Computed values

When Sn2P2Se6 [R-3] is calculated with hybrid DFT (HSE06), the formation enthalpy is -0.26 eV/atom.
We ran DFT (r2SCAN) on monoclinic BaZnF4(001) [P21/c, #14] and found that its surface energy γ is 0.51 J/m^2.
When tetragonal PaAl2Ge [P4/mmm, #123] is calculated with DFT (r2SCAN), the ρ is 7.62 g/cm3, the signed distance to the hull of all other phases (positive above) is 8 meV per atom, the E_coh is 4.69 eV/atom and the total density of states (TDOS) at EF is 0.95 per eV per atom.
We ran r²SCAN+rVV10 on orthorhombic C [Immm, #71] and found that its net magnetic moment μ is 0.00 Bohr magnetons per atom.
When cubic Mn3NF3 [Pm-3m, #221] (temperature: 300) is calculated with r²SCAN+U, the four-phonon scattering fraction for heat-carrying modes at 300 K from the Boltzmann transport equation with r2SCAN+U is 21.3 % and the phonon mean free path at 50% cumulative lattice thermal conductivity at 300 K (BTE, r2SCAN+U) is 44.9 nm.
We ran hybrid DFT (HSE06) on tetragonal In3AlN4 [I-42m, #121] and found that its calculated band gap Eg is 1.51 eV.
When trigonal ZnInNS [P3m1, #156] is calculated with r²SCAN+rVV10, the net magnetic moment μ is 0.00 Bohr magnetons per atom.
When BeGaAsTe [R3m] is calculated with r²SCAN+rVV10, the shear modulus G is 44 GPa and the Young's modulus is 109 GPa.
When rhombohedral MnCo2Al4 [R-3m, #166] is calculated with DFT (r2SCAN), the formation enthalpy is -0.41 eV/atom.
We ran r²SCAN+rVV10 on hexagonal BeTe(11-20) [P63/mmc, #194] and found that its WF is 5.74 eV.
We ran r²SCAN+rVV10 with independent particles and HSE06's gap, at 589 nm on trigonal InAlTe2ICl [P3m1, #156] and found that its Δn at 589 nm (for hν < direct Eg) is 0.161 and its refractive index n at 589 nm (below the direct band gap) is 2.54.
When tetragonal Ba2Pd [P42/mnm, #136] is calculated with DFT (r2SCAN), the shear modulus G is 9 GPa and the Young's modulus is 23 GPa.
When hexagonal Y2Os3Si [P63/mmc, #194] is calculated with DFT (r2SCAN) (remark: the magnetic order is undecided), the largest atom-resolved magnetic moment is 0.54 μ_B, the Js is 0.18 T, the magnitude of the spin polarization at the Fermi level is 22 % and the energy of the lowest non-ferromagnetic order relative to the ferromagnetic state is 1 meV per magnetic atom.
When rhombohedral YBiAl2O6 [R3, #146] is calculated with DFT (r2SCAN), the calculated band gap Eg is 3.52 eV.
We ran r²SCAN+rVV10 on orthorhombic NO2F(310) [Cmcm, #63] and found that its surface energy γ is 0.09 J/m^2.
We ran r²SCAN+rVV10 on tetragonal TlPb2Br5 [I4/mcm, #140] and found that its compression modulus is 25 GPa.
When tetragonal NiAs2O4 [P42/mbc, #135] is calculated with derived from displacements and Berry phases for the dielectric response (r²SCAN+U), the wavenumber of the lowest infrared-active vibration is 111 1/cm.
We ran PBE0 on monoclinic CsSbO3 [C2/m, #12] and found that its net magnetic moment μ is 0.00 Bohr magnetons per atom.
When trigonal AgRh2Ir3Sb4Te8 [P-3, #147] (gap: HSE06, wavelength: 365, period: 100, width: 30, height: 150) is calculated with r²SCAN+rVV10, with independent particles, the film RI at 365 nm is 3.50 and the k_film(365 nm) is 2.79.
When orthorhombic SnNb2O6 [Pbcn, #60] is calculated with DFT (r2SCAN), the ρ is 5.58 g/cm3, the signed distance to the hull of all other phases (positive above) is 65 meV per atom and the E_coh is 6.21 eV/atom.
We ran DFT (r2SCAN) on anticotunnite Li2O(011) and found that its surface energy γ is 0.83 J/m^2.
When trigonal Cs3Au7In10 [P-3m1, #164] is calculated with DFT (r2SCAN), the formation enthalpy is -0.30 eV/atom.
We ran DFT (r2SCAN) on tetragonal Cu5Te4 [P4mm, #99] and found that its V/N is 21.5 Å³/atom.
We ran r²SCAN+rVV10 on tetragonal CdAs2 [I4122, #98] and found that its net magnetic moment μ is 0.00 Bohr magnetons per atom.
When orthorhombic Ta3Re [Immm, #71] is calculated with DFT (r2SCAN), the calculated band gap Eg is 0.00 eV.
When chalcopyrite BeGeP2 is calculated with DFT (r2SCAN), the V/N is 17.5 Å³/atom.
We ran DFT (r2SCAN) on tetragonal Sr3Ge2O7 [I4/mmm, #139] and found that its compression modulus is 152 GPa.
When cubic IrB [F-43m, #216] is calculated with hybrid DFT (HSE06), the V/N is 12.7 Å³/atom.
We ran r²SCANh on ScTaO4 [I41/a] (remark: without LO-TO splitting) and found that its ω_max(Γ) is 877 1/cm.
We ran DFT (r2SCAN) on Ag2Cr2O7 [P-1] and found that its compression modulus is 44 GPa.
We ran linear response in r²SCAN on cubic Cu3S4 [Fd-3m, #227] (spin-orbit: if heavy) and found that its λep is 0.75.
When cubic Cs2PaUO6 [Fm-3m, #225] is calculated with DFT (r2SCAN) (remark: the magnetic order is undecided), the net magnetic moment μ is 0.10 Bohr magnetons per atom.